Computed values

crystal & space group & case & functional & result \\
\hline
tetraarsenic pentasulfide (As$_4$S$_5$) & P2$_1$/m & Al-on-As substitution & the study of a defect (r2SCAN+rVV10, against HSE06's band edges) & energy of formation of the defect with the Fermi energy at the gap centre, in the growth limit that favours it 1.34 eV \\
magnesium heptaboride (MgB$_7$) & Imma & Cr-on-B substitution & the study of a defect (r2SCAN, against HSE06's band edges) & energy of formation of the defect with the Fermi energy at the gap centre, in the growth limit that favours it 3.87 eV \\
monoclinic calcium gallate & - & Pt-on-Ga substitution & the study of a defect (r2SCAN, against HSE06's band edges) & energy of formation of the defect with the Fermi energy at the gap centre, in the growth limit that favours it 1.92 eV \\
magnesium boron nitride (Mg$_3$BN$_3$) & P4/mmm & Ni-on-B substitution & the study of a defect (r2SCAN, against HSE06's band edges) & energy of formation of the defect with the Fermi energy at the gap centre, in the growth limit that favours it 1.26 eV; mid-gap defect formation energy minimised over sites and allowed chemical potentials 1.26 eV \\
Mg2Si & Fm-3m & interstitial Au & the study of a defect (r2SCAN, against HSE06's band edges) & energy of formation of the defect with the Fermi energy at the gap centre, in the growth limit that favours it 1.57 eV; midgap interstitial formation energy E$_{form}$ relative to the elemental phase 0.64 eV \\
ordered In$_{0.5}$Al$_{0.5}$N & Pna2$_1$ & Be-on-In substitution & the study of a defect (r2SCAN, against HSE06's band edges, with one trapped carrier's self-interaction removed) & energy of formation of the defect with the Fermi energy at the gap centre, in the growth limit that favours it 2.52 eV; mid-gap defect formation energy minimised over sites and allowed chemical potentials 2.52 eV \\
aluminum hafnium oxide (Al$_2$HfO$_5$) & Cmcm & Cu interstitial & the study of a defect (r2SCAN, against HSE06's band edges) & energy of formation of the defect with the Fermi energy at the gap centre, in the growth limit that favours it 1.75 eV; formation energy of interstitial Cu at mid-gap, referenced to elemental Cu 1.75 eV \\
beta-Ga2Se3 & Cc & C on Se's site & the study of a defect (r2SCAN, against HSE06's band edges) & energy of formation of the defect with the Fermi energy at the gap centre, in the growth limit that favours it 3.02 eV; mid-gap defect formation energy minimised over sites and allowed chemical potentials 3.02 eV \\
ordered CuIn$_{0.5}$Ga$_{0.5}$TeSe & C2 & Cd interstitial & the study of a defect (r2SCAN+rVV10, against HSE06's band edges) & energy of formation of the defect with the Fermi energy at the gap centre, in the growth limit that favours it 2.28 eV; midgap interstitial formation energy E$_{form}$ relative to the elemental phase 1.62 eV \\
erbium zinc sulfide (Er$_2$ZnS$_4$) & Pnma & Cu-on-Zn substitution & the study of a defect (r2SCAN, against HSE06's band edges) & energy of formation of the defect with the Fermi energy at the gap centre, in the growth limit that favours it -0.19 eV; mid-gap defect formation energy minimised over sites and allowed chemical potentials -0.19 eV \\
Cu2CdGeSe2S2 & C2 & Ag on Cd's site & the study of a defect (r2SCAN, against HSE06's band edges) & energy of formation of the defect with the Fermi energy at the gap centre, in the growth limit that favours it 0.19 eV \\
NiAs-type MgTe & P63/mmc & Sb on Mg's site & the study of a defect (r2SCAN+rVV10, against HSE06's band edges) & energy of formation of the defect with the Fermi energy at the gap centre, in the growth limit that favours it 0.49 eV \\
monoclinic gallium(III) oxide & - & Au-on-Ga substitution & the study of a defect (r2SCAN, against HSE06's band edges) & energy of formation of the defect with the Fermi energy at the gap centre, in the growth limit that favours it 3.09 eV \\
MgGeP2 & I-42d & Tl on Mg's site & the study of a defect (r2SCAN, against HSE06's band edges, with one trapped carrier's self-interaction removed) & energy of formation of the defect with the Fermi energy at the gap centre, in the growth limit that favours it 0.65 eV \\
copper(I) tetracyanoborate (CuBC$_4$N$_4$) & P-43m & F interstitial & the study of a defect (r2SCAN, against HSE06's band edges) & energy of formation of the defect with the Fermi energy at the gap centre, in the growth limit that favours it 1.62 eV; midgap interstitial formation energy E$_{form}$ relative to the elemental phase -1.45 eV \\
magnesia (MgO) & - & F-on-O substitution & the study of a defect (r2SCAN, against HSE06's band edges) & energy of formation of the defect with the Fermi energy at the gap centre, in the growth limit that favours it -0.52 eV \\
ordered Mg$_{0.8}$Cd$_{0.2}$Te & P3m1 & Sb-on-Te substitution & the study of a defect (r2SCAN+rVV10, against HSE06's band edges, with one trapped carrier's self-interaction removed) & energy of formation of the defect with the Fermi energy at the gap centre, in the growth limit that favours it 0.78 eV \\
calcium zirconium fluoride (Ca$_5$Zr$_3$F$_{22}$) & P2$_1$2$_1$2 & Al interstitial & the study of a defect (r2SCAN, against HSE06's band edges) & energy of formation of the defect with the Fermi energy at the gap centre, in the growth limit that favours it -3.86 eV; midgap interstitial formation energy E$_{form}$ relative to the elemental phase -4.43 eV \\
ordered GeTe$_{0.25}$Se$_{0.75}$ & R3m & H interstitial & the study of a defect (r2SCAN+rVV10, against HSE06's band edges) & energy of formation of the defect with the Fermi energy at the gap centre, in the growth limit that favours it 1.48 eV \\
Ge$_4$Se$_9$ & Pca2$_1$ & Y-on-Ge substitution & the study of a defect (r2SCAN+rVV10, against HSE06's band edges) & energy of formation of the defect with the Fermi energy at the gap centre, in the growth limit that favours it 1.47 eV \\
lanthanum bismuth oxide (LaBiO$_4$) & C2/c & Li interstitial & the study of a defect (r2SCAN, against HSE06's band edges) & energy of formation of the defect with the Fermi energy at the gap centre, in the growth limit that favours it 0.12 eV; midgap interstitial formation energy E$_{form}$ relative to the elemental phase -3.28 eV \\
Sb16Se21S3 & P-1 & Cd on Sb's site & the study of a defect (r2SCAN+rVV10, against HSE06's band edges) & energy of formation of the defect with the Fermi energy at the gap centre, in the growth limit that favours it 0.39 eV \\
Ag$_6$GeO$_8$S & I4$_1$/amd & Fe-on-Ge substitution & the study of a defect (r2SCAN, against HSE06's band edges) & energy of formation of the defect with the Fermi energy at the gap centre, in the growth limit that favours it 0.97 eV; mid-gap defect formation energy minimised over sites and allowed chemical potentials 0.97 eV \\
Cd3BeSe4 & P-43m & Sb on Se's site & the study of a defect (r2SCAN+rVV10, against HSE06's band edges, with one trapped carrier's self-interaction removed) & energy of formation of the defect with the Fermi energy at the gap centre, in the growth limit that favours it 1.21 eV \\